C6H10EuN3O11P2 (C2/c, monoclinic); r2SCAN+rVV10; rms displacement at 298 K (N, a): 0.124 Å; rms displacement at 298 K (N, b): 0.130 Å; rms displacement at 298 K (N, c): 0.135 Å; rms displacement at 298 K (H, a): 0.199 Å; rms displacement at 298 K (H, b): 0.240 Å; rms displacement at 298 K (H, c): 0.183 Å
NiZnP<sub>2</sub>O<sub>7</sub> (No. 2); r2SCAN+U; rms displacement at 298 K (Zn, a): 0.084 Å; rms displacement at 298 K (Zn, b): 0.084 Å; rms displacement at 298 K (Zn, c): 0.094 Å; rms displacement at 298 K (Ni, a): 0.064 Å; rms displacement at 298 K (Ni, b): 0.069 Å; rms displacement at 298 K (Ni, c): 0.085 Å
AlCoLa<sub>3</sub>S<sub>7</sub> (No. 173); r2SCAN meta-GGA; rms displacement at 298 K (La, c): 0.103 Å; rms displacement at 298 K (La, perpendicular to c): 0.090 Å; rms displacement at 298 K (Co, c): 0.111 Å; rms displacement at 298 K (Co, perpendicular to c): 0.111 Å; rms displacement at 298 K (Al, c): 0.081 Å; rms displacement at 298 K (Al, perpendicular to c): 0.097 Å
CaSnB<sub>2</sub>O<sub>6</sub> (No. 148); r2SCAN meta-GGA; rms displacement at 298 K (O, c): 0.095 Å; rms displacement at 298 K (O, perpendicular to c): 0.075 Å
Ca<sub>2</sub>B<sub>2</sub>O<sub>5</sub> (No. 14); r2SCAN meta-GGA; rms displacement at 298 K (Ca, a): 0.083 Å; rms displacement at 298 K (Ca, b): 0.085 Å; rms displacement at 298 K (Ca, c): 0.082 Å; rms displacement at 298 K (B, a): 0.088 Å; rms displacement at 298 K (B, b): 0.077 Å; rms displacement at 298 K (B, c): 0.078 Å
monoclinic double perovskite NbHoSr<sub>2</sub>O<sub>6</sub>; r2SCAN meta-GGA; rms displacement at 298 K (Sr, a): 0.086 Å; rms displacement at 298 K (Sr, b): 0.089 Å; rms displacement at 298 K (Sr, c): 0.088 Å; rms displacement at 298 K (Ho, a): 0.062 Å; rms displacement at 298 K (Ho, b): 0.062 Å; rms displacement at 298 K (Ho, c): 0.063 Å
Pd2B (Pnnm); r2SCAN meta-GGA; rms displacement at 298 K (Pd, a): 0.081 Å; rms displacement at 298 K (Pd, b): 0.086 Å; rms displacement at 298 K (Pd, c): 0.074 Å; rms displacement at 298 K (B, a): 0.092 Å; rms displacement at 298 K (B, b): 0.086 Å; rms displacement at 298 K (B, c): 0.076 Å
NbSe<sub>2</sub>Br<sub>2</sub> (No. 12); r2SCAN+rVV10; rms displacement at 298 K (Br, a): 0.108 Å; rms displacement at 298 K (Br, b): 0.110 Å; rms displacement at 298 K (Br, c): 0.114 Å
MgSr<sub>3</sub>GeN<sub>4</sub> (No. 52); r2SCAN meta-GGA; rms displacement at 298 K (Ge, a): 0.066 Å; rms displacement at 298 K (Ge, b): 0.065 Å; rms displacement at 298 K (Ge, c): 0.073 Å; rms displacement at 298 K (N, a): 0.090 Å; rms displacement at 298 K (N, b): 0.079 Å; rms displacement at 298 K (N, c): 0.095 Å
YbBr2 (Pbcn); r2SCAN+rVV10; rms displacement at 298 K (Yb, a): 0.143 Å; rms displacement at 298 K (Yb, b): 0.134 Å; rms displacement at 298 K (Yb, c): 0.133 Å; rms displacement at 298 K (Br, a): 0.164 Å; rms displacement at 298 K (Br, b): 0.160 Å; rms displacement at 298 K (Br, c): 0.153 Å
BaMg2(PO4)2 (R-3); r2SCAN meta-GGA; rms displacement at 298 K (O, c): 0.090 Å; rms displacement at 298 K (O, perpendicular to c): 0.078 Å
VInMgO<sub>4</sub> (No. 91); r2SCAN+U; rms displacement at 298 K (O, c): 0.075 Å; rms displacement at 298 K (O, perpendicular to c): 0.073 Å
K<sub>3</sub>YB<sub>2</sub>O<sub>6</sub> (No. 58); r2SCAN meta-GGA; rms displacement at 298 K (K, a): 0.204 Å; rms displacement at 298 K (K, b): 0.128 Å; rms displacement at 298 K (K, c): 0.118 Å; rms displacement at 298 K (Y, a): 0.107 Å; rms displacement at 298 K (Y, b): 0.075 Å; rms displacement at 298 K (Y, c): 0.073 Å
SnCrGaO<sub>6</sub> (No. 102); r2SCAN+U; rms displacement at 298 K (O, c): 0.065 Å; rms displacement at 298 K (O, perpendicular to c): 0.075 Å
Ca2V3O8 (C2/m); r2SCAN+U; rms displacement at 298 K (O, a): 0.081 Å; rms displacement at 298 K (O, b): 0.084 Å; rms displacement at 298 K (O, c): 0.081 Å
AuBa<sub>5</sub>I<sub>5</sub> (No. 12); r2SCAN+rVV10; rms displacement at 298 K (Ba, a): 0.165 Å; rms displacement at 298 K (Ba, b): 0.143 Å; rms displacement at 298 K (Ba, c): 0.145 Å; rms displacement at 298 K (Au, a): 0.161 Å; rms displacement at 298 K (Au, b): 0.154 Å; rms displacement at 298 K (Au, c): 0.135 Å